According to r2SCAN+rVV10, an isolated Co adatom on 2 ML of pseudomorphic Pt on Ru(0001) (remark: the adatom is metastable, as it's lower once it enters or rearranges the surface; the added element's arrangement is assumed) has a minimum adatom–Pt distance in the ground-state adsorption geometry of 2.43 Å, an adsorption height at the most stable site, measured from the clean surface's topmost atom of 1.92 Å, a net Bader charge at the lowest-energy adsorption site of 0.67 e and an adatom spin moment magnitude (Hirshfeld) at the preferred adsorption site of 2.47 μ_B.
At the r2SCAN+rVV10 level, Rh/Pt(100) (single adatom) (remark: functionals disagree on its spin) shows a nearest-neighbor Pt distance at the saddle point of the minimum-barrier hop of 2.42 Å, an adatom height at the transition state of the easiest hop, relative to the clean surface's outermost atom of 1.83 Å, a QTAIM (Bader) charge at the saddle point of the lowest-barrier hop of 0.30 e and an abs(ms) of the adatom from Hirshfeld partitioning, saddle point of the lowest-barrier hop of 1.44 μ_B.